trigonal InGaAlAs3 [P3m1, No. 156], (11-20) surface plane, 10.3 Å film by DFT-LDA → electron affinity χ 4.4 eV
monoclinic HfTiMo2N4 [C2/m, No. 12], (010) surface plane, 7.2 Å film by HISS → DOS within ~0.2 eV of EF 0.269 states/eV per atom
tetragonal Zr2PdAl2 [P4/mbm, No. 127] by OFR2 (remark: doubtful: it includes the strain energy of another functional's geometry) → formation enthalpy -0.6 eV/atom
cubic V2MoMn [Fm-3m, No. 225], Ti on the vanadium site (Ti_V), 6.25% Ti by r²SCAN-L → DOS within ~0.4 eV of EF 0.692 states/eV per atom
CsCl-type RhIn, Si on the In site (SiIn), 1 in 16 by PET-OMat-S (machine-learned potential) → ΔE_sub -0.1 eV
trigonal SnGe3 [P3m1, No. 156], neutral Sn on the Ge site (SnGe) (site 5 of 6), 32-atom cell, Sn-rich by rev-vdW-DF2 → E_f 0.2 eV
chalcopyrite-type ZnSnP2, Zr on the Zn site (ZrZn), 1 in 10 by HSE06 hybrid DFT → calculated widest gap in the density of states around EF 1.000 eV, calculated energy separation between the highest filled and lowest empty states 0.341 eV, net spin magnetization integrated over the cell 2 μ_B, largest single-site spin moment (m_max) 0.768 μ_B [expt.: undoped ZnSnP2 (I-42d): band gap 1.66 eV]
Ra2TeH2 [I4/mmm] by vdW-DF2 → C44 12.71 GPa, Poisson's ratio (Hill) 0.276, vL (polycrystal) 2.761 km s⁻¹, vt (polycrystal) 1.537 km s⁻¹, Debye temperature (elastic) 161.1 K